1. B2 PdCu, -1.5% (111) biaxial strain: MEAM (force field) energy relative to the unstrained cell 5.353 meV/atom, mean in-plane stress, positive in tension -4.509 GPa
2. Mn$_{3}$Pb (space group Pm$\bar{3}$m): DFT-r2SCAN (remark: not the ground state) calculated band gap 0.00 eV
3. LiRhF4 (space group Cmmm), -1.2% uniaxial strain along [010]: DFT-HSE06 calculated smallest direct gap 3.909 eV, energy relative to the unstrained cell 0.161 meV/atom, uniaxial stress, positive in tension -0.425 GPa
4. half-Heusler titanium cobalt antimonide, +2.4% (001) biaxial strain: DFT-PBEsol energy relative to the unstrained cell 17.29 meV/atom, mean in-plane stress, positive in tension 6.978 GPa
5. ScRhNiCu (space group F$\bar{4}$3m): PET-OMat-S (machine-learned potential) shear modulus (Hill average) 35.50 GPa, Young's modulus (Hill average) 98.12 GPa, elastic constant C11 154.3 GPa, elastic constant C12 130.9 GPa, elastic constant C44 71.28 GPa, Poisson's ratio (Hill average) 0.382
6. Pb$_{3}$MgSe$_{4}$ (space group P4/mmm): DFT-r2SCAN volume 27.7 Å³ per atom
7. Zr3Te (space group Pm-3m), on the lattice of Ti3Te: DFT-PBEsol density of states within about 0.2 eV of the Fermi level 1.002 states/eV per atom, Drude plasma energy (mean over directions) 6.341 eV, resistivity times mean free path, ρλ (mean over directions) 6.624 10⁻¹⁶ Ω m²
8. CSi$_{9}$ (space group I$\bar{4}$): DFT-PBEsol volume 17.6 Å³ per atom
9. Ta$_{4}$C$_{2}$PS (space group P$\bar{6}$m2), lattice parameters set to V$_{4}$C$_{2}$PS values: DFT-r2SCAN phonon-limited resistivity at 300 K 18.1 μΩ cm
10. ordered Ge$_{0.5}$Si$_{0.5}$O$_{2}$ (space group Cmmm): DFT-PBEsol volume 8.6 Å³ per atom
11. W$_{4}$Ru (space group I4/mmm): DFT-r2SCAN volume 15.5 Å³ per atom
12. Cu3ZnAl2 (space group P4/mmm): MACE-MPA-0 (machine-learned potential) volume 13.1 Å³ per atom